Simulation summary

vacancy left by removing one Si atom from the Si-terminated (001) surface of MnP-type PdSi, bulk-terminated, minimum-surface-energy termination by PBEsol + transition-state theory with r²SCAN vibrations (remark: the same calculation in r2SCAN missed its lab check on pure metals' adatoms; its lowest form is 2 × Si vacancy plus Si adatom; a lower path may exist; a lower form of the defect may exist; may depend on the cell's size; may not be converged with the cell's size; this ideal face wouldn't be stable in equilibrium) => log10 of the defect's own diffusion coefficient in cm²/s at 300 °C (along [010]) -12.5
Al8Mo3 (C2/m), interstitial Mo, cell with β = 101° by RPBE + transition-state theory with r²SCAN vibrations (remark: the same calculation in r2SCAN missed its lab check on diffusion in compounds; its lowest form is Mo on Al's site plus Al interstitial; a lower path may exist) => log10 of the defect's own diffusion coefficient in cm²/s at 300 °C (along b) -9.8
orthorhombic lutetium monosilicide (Cmcm), lutetium interstitial by RPBE + transition-state theory with r²SCAN vibrations (remark: the same calculation in r2SCAN missed its lab check on diffusion in compounds; its lowest form is Lu on Si's site plus Si interstitial) => log10 of the defect's own diffusion coefficient in cm²/s at 300 °C (along b) -17.6
orthorhombic Al₆Re (Cmcm), rhenium interstitial by r²SCAN + transition-state theory with r²SCAN vibrations (remark: this method missed its lab check on diffusion in compounds; a lower path may exist) => log10 of the defect's own diffusion coefficient in cm²/s at 300 °C (along c) -16.8